{"compound": "pristine (001) facet of C54-type TiSi₂", "system": "C atom (in C3H8N; bonded to 2 H, N and C) of reacted Ti(NEtMe)4 (split into C9H24N3Ti (on Si and Ti) and C3H8N (on Ti)), areal coverage of 0.64 per square nanometer", "method": "PBEsol ΔSCF on r2SCAN+rVV10 geometries", "remark": "its lab check passed, but had no case like this; the thin slab distorts; the surface is metastable, as it has a lower form; other products may be lower", "C 1s BE (vs. E_F, one-point calibration to experiment) [eV]": 285.51}
{"compound": "a-Al₂O₃ (7.2 OH/nm²)", "system": "C atom (in a molecule with no bond to the surface; bonded to 2 H and 2 C) of intact adsorbed (2,4-dimethylpentadienyl)(ethylcyclopentadienyl)ruthenium, areal coverage of 0.90 per square nanometer", "method": "r2SCAN ΔSCF on r2SCAN+rVV10 geometries", "remark": "its lab check passed, but had no case like this; one small patch, and a learned potential made the glass; the surface is metastable, as it has a lower form", "BE(C 1s) relative to E_vac of the surface prior to adsorption (single-line experimental calibration) [eV]": 289.96}
{"compound": "bare (111) slab of bixbyite-phase In₂O₃", "system": "C atom (in CHO2; bonded to H and 2 O) of reacted HCOOH (split into CHO2 (on In) and H (on O)), areal coverage of 0.56 per square nanometer", "method": "r2SCAN ΔSCF on r2SCAN+rVV10 geometries", "remark": "other products may be lower; less sure, as electrons probably drifted into a level that the hole pulls down", "BE(C 1s) relative to E_vac of the surface prior to adsorption (single-line experimental calibration) [eV]": 293.91}
{"compound": "α-cristobalite SiO2(101) with 4.9 single silanols per nm²", "system": "C atom (in C4H10AlO3; bonded to 2 H, C and Al) of the adsorbed product of the step O-AlEt2* + O3 → O-AlEt(OOOEt)* (earlier: AlEt3 monomer binds at O-H and loses Et as C2H6), coverage 0.61 per nm²", "method": "HSE06 ΔSCF on r2SCAN+rVV10 geometries", "remark": "its lab check passed, but had no case like this; the product may have lower forms", "BE(C 1s) relative to E_vac of the surface prior to adsorption (single-line experimental calibration) [eV]": 289.01}
{"compound": "hydroxyl-covered m-ZrO₂(1̄11) with terminal OH at 2.3/nm², bridging OH at 2.3/nm² and H₂O at 2.3/nm²", "system": "C atom (in C2H5Zn; bonded to 2 H, C and Zn) of the adsorbed product of the step O-H* + ZnEt2 → O-ZnEt* + C2H6, areal coverage of 0.75 per square nanometer", "method": "HSE06 ΔSCF on r2SCAN+rVV10 geometries", "remark": "its lab check passed, but had no case like this; the product may have lower forms", "BE(C 1s) relative to E_vac of the surface prior to adsorption (single-line experimental calibration) [eV]": 288.50}
{"compound": "clean β-Si₃N₄(0001) surface", "system": "C atom (bonded to 3 H and C; 2.0 Å above the adsorbate-free surface's top heavy atom; one of 7 alike) of intact adsorbed Ti(OiPr)4, areal coverage of 0.67 per square nanometer", "method": "PBEsol ΔSCF on r2SCAN+rVV10 geometries", "remark": "its lab check passed, but had no case like this; the surface is metastable, as it has a lower form", "BE(C 1s) relative to E_vac of the surface prior to adsorption (single-line experimental calibration) [eV]": 290.48}
{"compound": "clean Ta(110) surface", "system": "C atom (in C10H8Mg; bonded to 2 C and Mg, and to 3 Ta of the surface; one of 2 alike) of reacted MgCp2 (split into C10H8Mg (on Ta) and 2 × H (on Ta)), areal coverage of 0.81 per square nanometer", "method": "PBEsol ΔSCF on r2SCAN+rVV10 geometries", "remark": "its lab check passed, but had no case like this; other products may be lower", "C 1s BE (vs. E_F, one-point calibration to experiment) [eV]": 283.91}
{"compound": "Mo(110), with half a layer of O in threefold hollows (2×1)", "system": "C atom (in C11H19O2; bonded to O and 2 C; one of 2 alike) of reacted 2,2,6,6-tetramethyl-3,5-heptanedione (enol) (split into C11H19O2 (on Mo) and H (on O)), coverage 0.55 per nm²", "method": "PBEsol ΔSCF on r2SCAN+rVV10 geometries", "remark": "its lab check passed, but had no case like this; other products may be lower", "C 1s BE (vs. E_F, one-point calibration to experiment) [eV]": 285.57}
{"compound": "clean TiN(100)", "system": "C atom (in CH3AlCl; bonded to 3 H and Al) of the adsorbed product of the step AlMe2Cl → AlMeCl* + Me*, areal coverage of 0.86 per square nanometer", "method": "PBEsol ΔSCF on r2SCAN+rVV10 geometries", "remark": "its lab check passed, but had no case like this; the program warned about the relaxation's electronic state; the product may have lower forms", "C 1s BE (vs. E_F, one-point calibration to experiment) [eV]": 284.22}
{"compound": "clean Ir(111) surface", "system": "C atom (bonded to O and Co, and to Ir of the surface; one of 3 alike) of intact adsorbed Co(CO)3(NO), areal coverage of 0.98 per square nanometer", "method": "PBEsol ΔSCF on r2SCAN+rVV10 geometries", "remark": "its lab check passed, but had no case like this; at best metastable, as a reacted form is lower", "C 1s BE (vs. E_F, one-point calibration to experiment) [eV]": 286.02}
{"compound": "hydroxyl-covered hexagonal La₂O₃(0001) bearing 10.0 OH groups per square nanometer", "system": "C atom (in C9H24N3Zr; bonded to 3 H and N; one of 3 alike) of the adsorbed product of the step O-H* + Zr(NEtMe)4 → O-Zr(NEtMe)3* + HNEtMe, areal coverage of 0.83 per square nanometer", "method": "r2SCAN ΔSCF on r2SCAN+rVV10 geometries", "remark": "its lab check passed, but had no case like this; one of several forms of this termination; the surface is metastable, as it has a lower form; the product may have lower forms; a little less sure, as it converged slowly", "BE(C 1s) relative to E_vac of the surface prior to adsorption (single-line experimental calibration) [eV]": 289.31}
{"compound": "clean Pd(111) surface", "system": "C atom (in C5MoO5; bonded to O and Mo) of reacted Mo(CO)6 (split into C5MoO5 (on Pd) and CO (on Pd)), areal coverage of 0.95 per square nanometer", "method": "RPBE ΔSCF on r2SCAN+rVV10 geometries", "remark": "its lab check passed, but had no case like this; other products may be lower; a charge-transfer final state, so the main line may lie higher", "C 1s BE (vs. E_F, one-point calibration to experiment) [eV]": 285.40}
{"compound": "F/Si(100)-(2×1) (1 ML, one F per dimer atom)", "system": "C atom (in C5H2F6O2; bonded to H and 2 C) of reacted hexafluoroacetylacetone (enol) (inserted into a surface Si-Si bond), areal coverage of 0.85 per square nanometer", "method": "HSE06 ΔSCF on r2SCAN+rVV10 geometries", "remark": "its lab check passed, but had no case like this; other products may be lower", "BE(C 1s) relative to E_vac of the surface prior to adsorption (single-line experimental calibration) [eV]": 290.46}
{"compound": "hydroxylated (0001) slab of wurtzite ZnO (bridging OH: 5.6 nm⁻²)", "system": "C atom (in C8H21N2Sn; bonded to 3 H and C; one of 3 alike) of the adsorbed product of the step O-H* + Sn(tBu)(NMe2)3 → O-Sn(tBu)(NMe2)2* + HNMe2, areal coverage of 0.92 per square nanometer", "method": "r2SCAN ΔSCF on r2SCAN+rVV10 geometries", "remark": "its lab check passed, but had no case like this; the slab has an unscreened polarization field; the slab's own field lowers the top's lines by roughly 0.2 eV against the substrate's; the product may have lower forms", "BE(C 1s) relative to E_vac of the surface prior to adsorption (single-line experimental calibration) [eV]": 288.36}
{"compound": "bare Ge(100), with buckled dimers (p(2×2))", "system": "C atom (in C2H6In; bonded to 3 H and In; one of 2 alike) of the adsorbed product of the step InMe3 → InMe2* + Me*, coverage 0.78 per nm²", "method": "HSE06 ΔSCF on r2SCAN+rVV10 geometries", "remark": "its lab check passed, but had no case like this; the product may have lower forms", "BE(C 1s) relative to E_vac of the surface prior to adsorption (single-line experimental calibration) [eV]": 287.89}
{"compound": "monoclinic HfO₂(1̄11) hydroxylated to 2.3 bridged and 2.3 terminal OH groups/nm²", "system": "C atom (in a molecule with no bond to the surface; bonded to 2 H and 2 C; one of 2 alike) of intact adsorbed Ru(EtCp)2, areal coverage of 0.76 per square nanometer", "method": "r2SCAN ΔSCF on r2SCAN+rVV10 geometries", "remark": "its lab check passed, but had no case like this", "BE(C 1s) relative to E_vac of the surface prior to adsorption (single-line experimental calibration) [eV]": 290.19}